r2SCAN+U predicts that SnV2O5 (space group C2/c) has a net moment of 0.50 μB/atom.
r2SCAN+rVV10 predicts that AsTeSe2 (space group P1) has a net moment of 0.00 μB/atom.
r2SCAN predicts that GaInO (space group No. 194) has a net moment of 0.00 μB/atom.
r2SCAN+rVV10 predicts that As$_2$Au$_5$Ti$_2$ (space group No. 63) has a net moment of 0.00 μB/atom.
r2SCAN gives FeGaN2 (space group P3m1) a net moment of 0.00 μB/atom.
r2SCAN gives Ge$_3$Nb$_4$ (space group No. 23) a net moment of 0.00 μB/atom.
r2SCAN predicts that B$_2$BeO$_4$ (space group No. 33) has a net moment of 0.00 μB/atom.
r2SCAN gives Sc2RhIr11Sn2B2 (space group Cm) a net moment of 0.00 μB/atom.
r2SCAN+rVV10 predicts that AsIn$_2$Se$_6$V (space group No. 11) (remark: the magnetic order is undecided) has a net moment of 0.18 μB/atom.
r2SCAN gives Sr2ZnTl2Sn (space group Cm) a net moment of 0.00 μB/atom.
r2SCAN+U predicts that ZnMn6O7 (space group R3) has a net moment of 0.00 μB/atom.
r2SCAN+rVV10 gives BiCu$_4$O$_4$ (space group No. 12) a net moment of 0.00 μB/atom.
r2SCAN+rVV10 predicts that Bi$_2$IrTe$_6$V (space group No. 7) has a net moment of 0.00 μB/atom.
r2SCAN predicts that FeSi$_3$Th (space group No. 107) has a net moment of 0.00 μB/atom.
r2SCAN+rVV10 gives VSbF8 (space group P1) a net moment of 0.00 μB/atom.
HSE06 predicts that AlAsO$_4$ (space group No. 20) has a net moment of 0.00 μB/atom.
r2SCAN+rVV10 predicts that AgBiSr (space group No. 62) has a net moment of 0.00 μB/atom.
r2SCAN predicts that Sc$_5$Si$_6$ (space group No. 65) has a net moment of 0.00 μB/atom.
r2SCAN gives Co$_2$Rh (space group No. 62) a net moment of 1.57 μB/atom.
optB86b-vdW gives C$_2$F$_4$ (space group No. 14) a net moment of 0.00 μB/atom.
r2SCAN+U+rVV10 predicts that Nb$_2$O$_7$V (space group No. 123) has a net moment of 0.00 μB/atom.
r2SCAN+U gives Au$_2$CrO$_6$Pt (space group No. 201) (remark: the magnetic order is undecided) a net moment of 0.00 μB/atom.
r2SCAN gives TaAs2 (space group C2/m) a net moment of 0.00 μB/atom.
r2SCAN+U gives C$_2$CoNaO$_6$ (space group No. 148) a net moment of 0.00 μB/atom.
r2SCAN gives Cu$_3$O$_5$Zn$_2$ (space group No. 10) (remark: the magnetic order is undecided) a net moment of 0.10 μB/atom.
r2SCAN predicts that O$_5$PdRu$_2$ (space group No. 31) has a net moment of 0.00 μB/atom.
r2SCAN+rVV10 predicts that AuF$_2$Sb (space group No. 140) has a net moment of 0.00 μB/atom.
r2SCAN gives CuNi$_4$Pd$_3$ (space group No. 99) a net moment of 0.47 μB/atom.
r2SCAN+rVV10 gives Ir$_2$Ni$_2$S$_5$ (space group No. 82) (remark: the magnetic order is undecided) a net moment of 0.04 μB/atom.
r2SCAN predicts that MgSc$_5$Si (space group No. 12) (remark: the magnetic order is undecided) has a net moment of 0.00 μB/atom.
r2SCAN+rVV10 predicts that As$_3$Pd$_5$ (space group No. 217) has a net moment of 0.00 μB/atom.
r2SCAN predicts that half-Heusler CuMgSb (space group No. 216) has a net moment of 0.00 μB/atom.